First-principles data

Nb2RuMo in Pmmm
functional: HSE
electronic density of states near the Fermi level (within about 0.2 eV): 0.482 states/eV per atom
average v_F: 5.836 10⁵ m/s

Mo3Ag in Immm, No. 71
functional: SG4
electronic density of states near the Fermi level (within about 0.2 eV): 0.785 states/eV per atom
average v_F: 4.019 10⁵ m/s

BaIrNiCu in R3m, No. 160
functional: r²SCAN
electronic density of states near the Fermi level (within about 0.2 eV): 0.532 states/eV per atom
average v_F: 3.059 10⁵ m/s
isotropically averaged Drude plasma energy: 3.030 eV
unscreened plasma energy in the basal plane: 3.541 eV
Drude plasma frequency for light polarized along c: 1.570 eV
ρ × λ (directional average): 23.53 10⁻¹⁶ Ω m²

BaSrF2 in R-3m, No. 166, +3% biaxial strain in the (0001) plane
functional: r²SCAN
electronic density of states near the Fermi level (within about 0.2 eV): 0.225 states/eV per atom
average v_F: 2.774 10⁵ m/s
strain energy per atom: 10.62 meV/atom
average in-plane stress (tensile positive): 1.919 GPa

Y2Sc6C in Fm-3m, on the lattice of Y2Sc6O
functional: HSE
electronic density of states near the Fermi level (within about 0.2 eV): 1.097 states/eV per atom

IrAg7 in Fm-3m, No. 225
functional: HISS
electronic density of states near the Fermi level (within about 0.2 eV): 0.283 states/eV per atom

IrO2 in P4_2/mnm, No. 136, -3.6% biaxial strain in the (110) plane, other dimensions held
functional: mBEEF
electronic density of states near the Fermi level (within about 0.2 eV): 0.432 states/eV per atom

Ir2MnGa in P4/mmm
functional: optB86b-vdW
electronic density of states near the Fermi level (within about 0.2 eV): 0.674 states/eV per atom
average v_F: 2.750 10⁵ m/s
spin polarization around the Fermi energy: 87.63 %
largest atomic spin magnetic moment: 3.455 Bohr magnetons

Sc2AuO2 in I4/mmm, No. 139
functional: r2SCAN+rVV10
electronic density of states near the Fermi level (within about 0.2 eV): 0.154 states/eV per atom

AgAl in P42/mmc
functional: AM05
electronic density of states near the Fermi level (within about 0.2 eV): 0.299 states/eV per atom

Zr2PtAl3 in Cmmm, No. 65
functional: HSE
electronic density of states near the Fermi level (within about 0.2 eV): 0.417 states/eV per atom
arithmetic mean of the Voigt and Reuss shear moduli: 74.19 GPa
VRH-averaged elastic modulus E: 187.2 GPa
Poisson's ratio from the Hill-averaged bulk and shear moduli: 0.262
longitudinal wave velocity of the polycrystalline aggregate: 5.634 km/s
polycrystalline transverse sound velocity: 3.200 km/s

NiIn4 in Pm-3m, No. 221
functional: r²SCAN
electronic density of states near the Fermi level (within about 0.2 eV): 0.508 states/eV per atom
isotropically averaged Drude plasma energy: 6.611 eV
ρ × λ (directional average): 10.66 10⁻¹⁶ Ω m²

InSn2Te3 in P-3m1, No. 164
functional: mBEEF
electronic density of states near the Fermi level (within about 0.2 eV): 0.374 states/eV per atom

Hf3S3Se2Te in P3m1, No. 156, +1.5% biaxial strain in the (0001) plane
functional: rev-vdW-DF2
electronic density of states near the Fermi level (within about 0.2 eV): 0.189 states/eV per atom
strain energy per atom: 4.385 meV/atom
average in-plane stress (tensile positive): 1.991 GPa

CuSn2 in Pnnm, on the lattice of AuSn2
functional: r²SCAN
electronic density of states near the Fermi level (within about 0.2 eV): 0.462 states/eV per atom

Pb5Si3 in Pm
functional: DFT-LDA
electronic density of states near the Fermi level (within about 0.2 eV): 0.214 states/eV per atom

HfTi2Ru in P4/mmm, No. 123
functional: HISS
electronic density of states near the Fermi level (within about 0.2 eV): 0.789 states/eV per atom
average v_F: 3.486 10⁵ m/s

SrIn5 in F-43m, No. 216
functional: rMS-RPBEl
remark: doubtful
electronic density of states near the Fermi level (within about 0.2 eV): 0.481 states/eV per atom

Ti2SbS in R3m, No. 160
functional: r²SCAN
electronic density of states near the Fermi level (within about 0.2 eV): 0.646 states/eV per atom
average v_F: 3.862 10⁵ m/s
isotropically averaged Drude plasma energy: 4.040 eV
unscreened plasma energy in the basal plane: 3.998 eV
Drude plasma frequency for light polarized along c: 4.122 eV
ρ × λ (directional average): 13.15 10⁻¹⁶ Ω m²

Zr2AuGa in Pmmm, No. 47
functional: OFR2
electronic density of states near the Fermi level (within about 0.2 eV): 0.813 states/eV per atom
average v_F: 3.894 10⁵ m/s

ScTaP2 in R-3m, No. 166
functional: optB88-vdW
electronic density of states near the Fermi level (within about 0.2 eV): 0.383 states/eV per atom
average v_F: 5.139 10⁵ m/s

LaZrCo2Si2 in P-3m1, -3% biaxial strain in the (0001) plane
functional: r²SCAN
electronic density of states near the Fermi level (within about 0.2 eV): 0.844 states/eV per atom
strain energy per atom: 21.55 meV/atom
average in-plane stress (tensile positive): -6.166 GPa

HfPd3 in Pm-3m, No. 221
functional: r²SCAN
remark: doubtful
electronic density of states near the Fermi level (within about 0.2 eV): 0.194 states/eV per atom

LaIr2B2N in I4/mmm, No. 139, +1.6% uniaxial strain along [001]
functional: GGA-PBEsol
electronic density of states near the Fermi level (within about 0.2 eV): 0.204 states/eV per atom
strain energy per atom: 2.558 meV/atom
σ (uniaxial, tension positive): 4.044 GPa